{"compound": "the gas-phase reaction NHNH → H2 + N2", "method": "r²SCAN-D4//PBE0-D3(BJ)", "remark": "not checked against measurements", "ΔH_298K of reaction [kJ mol⁻¹]": -181.7}
{"compound": "gas-phase reaction MoOF4 + Si(NH2)4 → Mo(NHSi(NH2)3)(OH)F4", "system": "second reactant: a molecular model of an amino group; surface modeled: silicon nitride", "method": "PBE0-D3(BJ)//ωB97X-D3(BJ) (ωB97X-V for some structures)", "remark": "not checked against measurements; a species has a lower, rearranged form", "298 K reaction enthalpy [kJ mol⁻¹]": 24.9}
{"compound": "gas-phase reaction WCl5 + Si(OCH3)(OSiH3)3 → W(OSi(OSiH3)3)Cl4 + CH3Cl", "system": "second reactant: a molecular model of a methoxy group; surface modeled: silica", "method": "PW6B95-D3(BJ)//ωB97X-D3(BJ)", "remark": "not checked against measurements; strong spin-orbit coupling is left out", "298 K reaction enthalpy [kJ mol⁻¹]": -78.2}
{"compound": "gas-phase reaction Al(N(CH3)2)2(dmap) → Al(N(CH3)2)2 + dmap", "system": "dmap: 1-dimethylamino-2-propoxide", "method": "PBE0-D3(BJ)", "remark": "not checked against measurements", "ΔH_298K of reaction [kJ mol⁻¹]": 533.6, "entropy change of the reaction at 298 K and 1 bar [J/(mol K)]": 227}
{"compound": "gas-phase reaction between RuOF4 and BH3 yielding the addition product RuH(BH2O)F4", "method": "PW6B95-D3(BJ)//ωB97X-D3(BJ) (ωB97X-V for some structures)", "remark": "not checked against measurements; spin-contaminated; a species has a lower, rearranged form", "298 K reaction enthalpy [kJ mol⁻¹]": -163.9}
{"compound": "gas-phase reaction between RuO4 and Si2H6 yielding the addition product RuO2(SiH3O)2", "method": "PW6B95-D3(BJ)//ωB97X-D3(BJ)", "remark": "not checked against measurements", "298 K reaction enthalpy [kJ mol⁻¹]": -397.6}
{"compound": "gas-phase reaction Ru(EtCp)(dmpd) → Ru(dmpd) + EtCp", "system": "dmpd: 2,4-dimethylpentadienyl", "method": "ωB97M-V//PBE0-D3(BJ)", "remark": "not checked against measurements", "ΔH_298K of reaction [kJ mol⁻¹]": 516.0}
{"compound": "the gas-phase reaction SiH3Me + NH3 → SiH3(NH2) + CH4", "method": "PBE0-D3(BJ)", "ΔH_298K for the reaction [kJ mol⁻¹]": -42.6, "ΔrS(298 K, 1 bar) [J/(mol K)]": 3}
{"compound": "the gas-phase silylation Co(CH2CHCH2)(CO)3 + SiH2Cl2 → Co(SiHCl2)(CO)3 + CH3CHCH2", "method": "ωB97M-V//ωB97X-D3(BJ)", "remark": "not checked against measurements", "298 K reaction enthalpy [kJ mol⁻¹]": 16.1, "Gibbs free energy of reaction at 100 °C and 1 bar [kJ mol⁻¹]": 8.0, "Gibbs free energy of reaction at 200 °C and 1 bar [kJ mol⁻¹]": 6.2, "Gibbs free energy of reaction at 300 °C and 1 bar [kJ mol⁻¹]": 4.5, "Gibbs free energy of reaction at 400 °C and 1 bar [kJ mol⁻¹]": 2.9}
{"compound": "gas-phase reaction Pb(OiPr)2 → PbH(OiPr) + Me2CO", "method": "ωB97M-V//PBE0-D3(BJ)", "remark": "not checked against measurements", "ΔH_298K for the reaction [kJ mol⁻¹]": 108.0, "reaction Gibbs energy, ΔrG, at T = 298 K and p = 1 bar [kJ mol⁻¹]": 54, "reaction Gibbs energy, ΔrG, at T = 500 K and p = 1 bar [kJ mol⁻¹]": 16, "reaction Gibbs energy, ΔrG, at T = 700 K and p = 1 bar [kJ mol⁻¹]": -23}
{"compound": "the gas-phase oxidative addition CuCl + CH3CH2I → Cu(C2H5)ClI", "method": "r²SCAN-D4//ωB97X-D3(BJ)", "remark": "the same calculation in ωB97M-V missed its lab check on transition metals' reaction enthalpies; a species has a lower, rearranged form; a species is a high-lying triplet, not what would really form", "298 K reaction enthalpy [kJ mol⁻¹]": -29.4}
{"compound": "the gas-phase reaction RuCl3 + NH3 → RuCl2(NH2) + HCl", "method": "CCSD(T)//PBE0-D3(BJ)", "remark": "not checked against measurements; a ground state's spin is unsure; the program warned about an electronic state", "ΔH_298K for the reaction [kJ mol⁻¹]": 9.8}